Formula	Space group	Theory	Remark	Energy of mixing from Ce3GaN and Ce3GaO in the Pm-3m structure [meV/atom]
cubic Ce$_6$Ga$_2$NO	Fm$\bar{3}$m, no. 225	HSE06 hybrid DFT	doubtful	-18.87